r²SCAN+rVV10 predicts that CsHf12In3Bi3 (space group #38) has an E_f of -0.19 eV/atom.
derived from a search for surface states (r²SCAN) predicts that Be4ZrN4 (space group #13) (remark: may differ on a face or cut of like energy) has a surface-to-bulk band gap ratio (semilocal DFT) of 100 %.
r2SCAN gives Co2Pd3 (space group #139) a computed band gap of 0.00 eV.
r²SCAN+rVV10 predicts that Ca3GeTe4 (space group #160) has a volume of 31.5 Å3/atom.
r²SCAN+U predicts that FeAl7(BAs4O16)(AsO4)5 (space group #5) has a volume of 13.4 Å3/atom.
r²SCAN+U predicts that MgCo2Al6O12 (space group #141) has a B_0 of 208 GPa.
r2SCAN gives Zr2Si3Sb (space group #63) a net magnetic moment μ of 0.00 μ_B/atom.
r²SCANh predicts that Sr4MgSiTe2Se (space group P63/mmc) has a computed band gap of 1.24 eV.
r2SCAN predicts that Au12As (space group R-3) has a computed band gap of 0.00 eV.
r²SCAN+U predicts that LiCuO2 (space group P-1) has a volume of 9.2 Å3/atom.
r²SCAN+rVV10 gives ε-Cu3Sn (001) (space group #59) a surface formation energy of 1.15 J/m^2.
r2SCAN predicts that the neutral oxygen vacancy in orthorhombic LaTaO4 has a total magnetic moment change ΔM upon vacancy formation of 0.00 μ_B.